Simulation summary

AlOs (Pm3̄m), Ir in solid solution, chemical potentials bounded by the elemental phases or spontaneous vacancy formation, competing compounds not considered | r²SCAN (remark: this method missed its lab check; this route is in doubt) | equilibrium activation energy of diffusion by Os vacancies, from its most stable site (Os-rich) 4.34 eV | equilibrium activation energy of diffusion by Al vacancies, from its most stable site (Os-rich) 8.49 eV | equilibrium activation energy of diffusion by Os vacancies, from its most stable site (Al-rich) 3.45 eV | equilibrium activation energy of diffusion by Al vacancies, from its most stable site (Al-rich) 11.14 eV